a-InGaZnO₄ (cooling rate 270 K/ps), Zn atom (bonded to 5 O; 2.65 Å from the defect) at interstitial H (charge +1; as a hydroxyl; nearest metals Ga at 2.6 Å, Zn at 2.7 Å, In at 2.7 Å, In at 3.0 Å and In at 3.0 Å)
functional: LAK on r2SCAN geometries
remark: such values missed their lab check; a learned potential made the glass; includes a lasting rearrangement of the glass
⁶⁷Zn NMR quadrupolar coupling parameter C_Q: 17.0 MHz

amorphous mixed oxide of indium, gallium and zinc in the atomic proportions 1:3:2, Zn atom (bonded to 4 O at 1.96 to 2.04 Å), pristine structure from quench run 7
functional: r2SCAN
remark: such values missed their lab check; a learned potential made the glass
⁶⁷Zn NMR quadrupolar coupling parameter C_Q: 31.0 MHz
EFG asymmetry parameter η: 0.09

amorphous mixed oxide of indium, gallium and zinc in the atomic proportions 1:1:4, Zn atom (bonded to 4 O; 2.81 Å from the defect) at an O vacancy holding one H (charge -1; as H on metal; the missing O was bonded to 4 Zn; nearest metals Zn at 1.9 Å, Zn at 2.1 Å, Zn at 2.1 Å, Zn at 2.8 Å and Zn at 3.0 Å)
functional: HSE06 on r2SCAN geometries
remark: such values missed their lab check; a learned potential made the glass; it may ionize in a larger cell; metals trap two of the electrons, and in HSE06 such forms are almost never as stable as charge +1
⁶⁷Zn NMR quadrupolar coupling parameter C_Q: 20.4 MHz

amorphous mixed oxide of indium, gallium and zinc in the atomic proportions 1:1:2, Zn atom (bonded to 4 O; 2.60 Å from the defect) at interstitial H (charge +1; as a hydroxyl; nearest metals Zn at 2.3 Å, Zn at 2.6 Å, Zn at 2.6 Å, In at 2.7 Å and In at 2.8 Å)
functional: HSE06 on r2SCAN geometries
remark: such values missed their lab check; a learned potential made the glass
⁶⁷Zn NMR quadrupolar coupling parameter C_Q: -26.2 MHz

amorphous In-Zn oxide (In:Zn = 1:3), Zn atom (bonded to 5 O; 2.63 Å from the defect) at interstitial H (charge -1; as H on metal; nearest metals Zn at 1.6 Å, Zn at 1.8 Å, In at 2.2 Å, Zn at 2.6 Å and Zn at 3.4 Å)
functional: r2SCAN
remark: such values missed their lab check; a learned potential made the glass; usually not the lowest form at this charge; includes a lasting rearrangement of the glass
⁶⁷Zn NMR quadrupolar coupling parameter C_Q: 18.8 MHz
EFG asymmetry parameter η: 0.42

Ga-Zn-O in the amorphous phase (Ga:Zn at. ratio 1:5), Zn atom (bonded to 4 O; 3.76 Å from the defect) at an O vacancy (charge +2; the missing O was bonded to 4 Zn; nearest metals Zn at 1.9 Å, Zn at 2.4 Å, Zn at 2.7 Å, Zn at 2.8 Å and Ga at 3.1 Å)
functional: LAK on r2SCAN geometries
remark: such values missed their lab check; a learned potential made the glass; includes a lasting rearrangement of the glass
⁶⁷Zn NMR quadrupolar coupling parameter C_Q: 20.6 MHz

amorphous mixed oxide of indium, gallium and zinc in the atomic proportions 3:1:2, Zn atom (bonded to 4 O; 3.54 Å from the defect) at interstitial H (charge -1; as H on metal; nearest metals In at 1.8 Å, Ga at 2.2 Å, Zn at 2.3 Å, In at 3.1 Å and In at 3.3 Å)
functional: r2SCAN
remark: such values missed their lab check; a learned potential made the glass; usually not the lowest form at this charge
⁶⁷Zn NMR quadrupolar coupling parameter C_Q: -18.8 MHz
EFG asymmetry parameter η: 0.80

Ga-Zn-O in the amorphous phase (Ga:Zn at. ratio 1:1), Zn atom (bonded to 4 O at 1.91 to 2.00 Å), pristine structure from quench run 1
functional: r2SCAN
remark: such values missed their lab check; a learned potential made the glass
⁶⁷Zn NMR quadrupolar coupling parameter C_Q: 6.4 MHz
EFG asymmetry parameter η: 0.65

In-Zn-O in the amorphous phase (In:Zn at. ratio 1:1), Zn atom (bonded to 4 O; 3.29 Å from the defect) at interstitial H (charge -1; as a hydroxyl; nearest metals In at 2.3 Å, In at 2.7 Å, Zn at 2.8 Å, In at 2.8 Å and Zn at 3.0 Å)
functional: r2SCAN
remark: such values missed their lab check; a learned potential made the glass; it may ionize in a larger cell; metals trap two of the electrons, and in HSE06 such forms are almost never as stable as charge +1; includes a lasting rearrangement of the glass
⁶⁷Zn NMR quadrupolar coupling parameter C_Q: 16.4 MHz
EFG asymmetry parameter η: 0.71

amorphous mixed oxide of indium, gallium and zinc in the atomic proportions 5:1:6, Zn atom (bonded to 4 O; 3.97 Å from the defect) at interstitial H (charge +1; as a hydroxyl; nearest metals Zn at 2.3 Å, In at 2.4 Å, In at 2.5 Å, Zn at 2.6 Å and In at 3.0 Å)
functional: HSE06 on r2SCAN geometries
remark: such values missed their lab check; a learned potential made the glass
⁶⁷Zn NMR quadrupolar coupling parameter C_Q: 30.0 MHz

Ga-Zn-O in the amorphous phase (Ga:Zn at. ratio 1:2), Zn atom (bonded to 3 O; to 4 O without the defect; 1.49 Å from the defect) at an O vacancy (charge 0; the missing O was bonded to 4 Zn; nearest metals Zn at 1.5 Å, Zn at 1.5 Å, Zn at 1.8 Å, Ga at 2.9 Å and Zn at 3.0 Å)
functional: r2SCAN
remark: such values missed their lab check; a learned potential made the glass
⁶⁷Zn NMR quadrupolar coupling parameter C_Q: -6.9 MHz
EFG asymmetry parameter η: 0.79